First-principles data

According to rev-vdW-DF2//r2SCAN+rVV10, the reaction 1/2 H2(g) → H(surface) on 4H-SiC(000-1) slab whose top C atoms each carry one H, after adsorbing 12.2 H per nm² (0.98 nm² supercell) (remark: r2SCAN+rVV10 missed its lab check on metals; a rebuilt layer, which a real surface needn't reach; on the hexagonally stacked one of this polytype's two terraces) has an integral reaction energy at this coverage, averaged from zero coverage of 0.11 eV and an incremental reaction energy, averaged from 8.1 per nm² up to this coverage of 0.01 eV.